Simulation summary

formula & case & functional & remark & ionization potential [eV] \\
\hline
ordered MoS$_{0.5}$Se$_{1.5}$ & 2D sheet, +2% uniaxial strain in its plane, at right angles to a shortest lattice vector & PBE & doubtful & 5.38 \\
Bi$_{2}$Te$_{3}$ & 2D sheet & HSE06@PBE & - & 5.59 \\
CaH$_{2}$O$_{2}$ & 2D sheet, +1.5% biaxial strain in its plane & HSE06@PBE & - & 6.37 \\
GaTe & 2D sheet & PBEsol & - & 5.34 \\